Compound	Symmetry	Method	Remark	E_f [eV/atom]
Ir₂Zn₂B	P4/mbm	PET-OMat-S (machine-learned potential)	-	-0.2
TiNb₃Al₆Pt₆	Pmm2	PET-OMAD-S (machine-learned potential)	-	-0.6
Ca5Pt2	C2/c	AM05	doubtful: it includes the strain energy of another functional's geometry	-0.6
In₇As₄Sb₃	R3	DFT-PBEsol	-	-0.1
Zr₂WCrMo₂	C2/m	rSCAN	doubtful: it includes the strain energy of another functional's geometry	0.0
MnNi₄Si₂Ge₄	I4̄2m	DFT-r2SCAN	-	-0.1
LaPtSi2	Cmcm	BEEF-vdW	doubtful: it includes the strain energy of another functional's geometry	-1.0
ScHfTaO₆	P4₂nm	MS0	doubtful: it includes the strain energy of another functional's geometry	-3.5
NaAcPb₂S₄	I4̄m2	DFT-PBEsol	-	-1.2
Ti₈Ta₄CoNi₃	I4/mmm	DFT-r2SCAN	-	-0.2
ordered Hf₁.₇₅Ti₀.₂₅Sn	C2/m	PET-OMAD-S (machine-learned potential)	-	-0.3
ordered In₀.₂₅Al₀.₇₅As₀.₅Sb₀.₅	Cmm2	DFT-HSE06	doubtful: it includes the strain energy of another functional's geometry	-0.4